Simulation summary

Compound & Symmetry & System & Functional & Result \\
\hline
K2VCl3F & Immm & spins alternating (110) planes & GGA-PBEsol & volume 22.3 Å³ per atom \\
RhAg3Cu4 & P2/m & +1.6% biaxial strain in the (001) plane & GGA-PBEsol & density of states within about 0.2 eV of the Fermi level 0.492 states/eV per atom; energy relative to the unstrained cell 5.860 meV/atom; mean in-plane stress, positive in tension 4.013 GPa \\
AgPtCuAl5 intermetallic & P4mm & +0.75% [001] uniaxial strain & r2SCAN meta-GGA & volume 15.0 Å³ per atom \\
C6HF2N3O6 & C2 & external pressure of 1.5 GPa & PBEsol+D3(BJ) & hole mass (harmonic mean over directions) 3.917 m_e \\